DFT results

According to r²SCAN, triclinic SrVO₃(OH) (P1) has a density of 3.61 g/cm³, an energy above competing phases of 12 meV/atom and a cohesive energy of 5.48 eV/atom. According to r²SCAN+rVV10, orthorhombic Ba₃RhO (Pnma) has a net magnetic moment of 0.00 μB per atom. At the DFT code (PBEsol) level, Si: the Si(001) surface with 1 C, 2 Cl and 1 Si added, structure c6874c shows an energy from the start of -0.45 eV. At the r²SCAN+rVV10 level, the (010) surface of monoclinic RaBeSe₂ (C2/c) shows a surface energy of 0.39 J/m². At the HSE06 level, tetragonal LiCuSe (P4/nmm) shows a calculated band gap of 1.81 eV. At the r²SCAN level, trigonal Na₂ZrAs₂ (P3̄m1) shows a net magnetic moment of 0.00 μB per atom. According to GGA-PBE, trigonal CuZnTe₂ (P3m1) has a net magnetic moment of 0.00 μB per atom. According to r²SCAN+rVV10, triclinic BeNiF₆ (P1̄) has a density of 3.64 g/cm³, an energy above competing phases of 21 meV/atom and a cohesive energy of 4.07 eV/atom. According to our DFT code (PBE), AlGaAs2 on Ga3InAs4 at +1% strain, cation first, with Te–Zn pairs (remark: positive if it keeps its carrier in the second material) has a valence band offset of -0.386 eV and a conduction band offset of 1.14 eV. According to a learned potential, on a structure that the potential relaxed and DFT didn't, rhombohedral ZrMo₆Se₈ (R3̄) has a volume by a learned potential, on a structure that it relaxed and DFT didn't of 19.06 Å³ per atom, a formation energy by a learned potential, on a structure that it relaxed and DFT didn't of -0.681 eV per atom and an energy above rivals by a learned potential, on a structure that it relaxed and DFT didn't of 71 meV per atom. At the GGA-PBE level, the (101̄1) surface of hexagonal LaSi₂ (P6/mmm) shows a surface energy of 0.66 J/m². At the GGA-PBE level, the (112̄0) surface of hexagonal TiS (P6₃/mmc) shows a work function of 3.75 eV. At the PBE with harmonic solubility and trapping level, H in vacancy-containing W (c_vac = 25 ppm) subjected to −1 GPa at 500 °C (remark: positive pressure is hydrostatic tension) shows a log10 of the apparent Sieverts' constant in mol/(m³ Pa^½) of -2.57. According to r²SCAN+rVV10, hexagonal YbC₆ (P6₃/mmc) has a formation energy of -0.08 eV per atom. According to r²SCAN+rVV10, rhombohedral Zr₂Ru₃Sb₂ (R3m) has a net magnetic moment of 0.00 μB per atom. At the r²SCAN level, tetragonal CaWO₄ shows a static permittivity that screens a point charge of 10.3. According to VASP (mBJ), a 0.5 µm thick In₄AsP₃ layer with a doping concentration of 5 × 10¹⁶ cm⁻³ has a breakdown voltage of 23.9 V, a log10 of the tunnelling current at breakdown of -7.08 A/cm², an electrons' ionisation threshold of 3.17 eV and an electrons' drift velocity at breakdown of 0.500 10⁷ cm/s. At the r²SCAN level, the (110) surface of TiBe (Pm-3m) shows a work function of 4.09 eV. According to r²SCAN, SmCoC2 (Amm2) has a volume of 12.5 Å³ per atom. According to GGA-PBE, tetragonal BaAlSi (P4/nmm) has a volume of 30.0 Å³ per atom. At the r²SCAN+rVV10 level, zinc blende InAs shows a formation energy of -0.36 eV per atom. In the lab, it shows a formation enthalpy of -57.8 kJ/mol. According to r²SCAN+rVV10, orthorhombic RbCu₂Si (Cmmm) has a density of 4.33 g/cm³, an energy above competing phases of 68 meV/atom, a cohesive energy of 3.50 eV/atom and a states at Fermi level of 0.43 per eV per atom. At the VASP (PBE) level, 0.5 µm of Al2GaInP4, doped to 3e16 cm⁻³ (remark: an upper limit) shows a log10 of the tunnelling current at breakdown of -20 A/cm². At the r²SCAN level, the (100) surface of Rh3TlC (Pm-3m) shows an adsorption energy of whole H2 in r2SCAN of -0.35 eV. According to r²SCAN+rVV10, the (0001) surface of rhombohedral GaZrS₂ (R3̄m) has a surface energy of 0.19 J/m². According to GGA-PBEsol, orthorhombic NaBaAl₄O₆N (Pna2₁) has a volume of 12.5 Å³ per atom. According to r²SCAN, cubic Cs₂BeGeO₄ (F4̄3m) has an electronic permittivity by r2SCAN of 3.32. At the GGA-PBE level, BiO2 (P-3m1) shows a calculated band gap of 0.00 eV. When BiO2 (monoclinic, C2/c) is measured, the optical gap is 2.0 eV (powder, UV-Vis diffuse reflectance). According to DD-r²SCANH with spin-orbit coupling, tetragonal K₃BrCl₂ (I4/mmm) has an excess of the least direct gap over the band gap by DD-r2SCANH of 0.00 eV. According to r²SCAN, hexagonal CaCuSi (P6₃/mmc) has a volume of 20.1 Å³ per atom. According to GGA-PBE, hexagonal GdBC (P6̄m2) has a net magnetic moment of 0.00 μB per atom. According to PBE-D3(BJ), LAU-type SiO2 at 250 K and 3 bar has an energy above the quartz form of 11.5 kJ/mol per T.